In3S4 [Cmmm], -3% uniaxial strain along [010], other dimensions held
functional: r2SCAN
density of states within about 0.2 eV of the Fermi level: 0.133 states/eV per atom
uniaxial stress, positive in tension: -4.303 GPa

CaSrAsN [Cmcm], keeping the SrCaAuN lattice
functional: PBEsol
density of states within about 0.2 eV of the Fermi level: 0.416 states/eV per atom

Ti2ReIr2CoAl2 [P-4m2]
functional: AM05
density of states within about 0.2 eV of the Fermi level: 0.308 states/eV per atom
largest spin moment on one atom: 0.001 μB

NpPd2Si2 [I4/mmm], +1.2% biaxial strain in the (110) plane
functional: PBEsol+SOC
remark: not the ground state
density of states within about 0.2 eV of the Fermi level: 1.524 states/eV per atom
largest spin moment on one atom: 3.105 μB
largest orbital moment on one atom, in size: 3.098 μB

Mo2W3Nb3 [Cmm2]
functional: HSE06
density of states within about 0.2 eV of the Fermi level: 0.488 states/eV per atom

CuRuMg2 [P4/mmm], +2% (110) biaxial strain
functional: r2SCAN-L
density of states within about 0.2 eV of the Fermi level: 0.470 states/eV per atom
mean Fermi velocity: 4.343 10⁵ m/s
energy relative to the unstrained cell: 6.346 meV/atom
mean in-plane stress, positive in tension: 3.353 GPa

Sc2Se [P-3m1]
functional: HSE06
density of states within about 0.2 eV of the Fermi level: 0.608 states/eV per atom

CuCoIrW [F-43m]
functional: PBEsol
remark: doubtful
density of states within about 0.2 eV of the Fermi level: 0.592 states/eV per atom
largest spin moment on one atom: 0.933 μB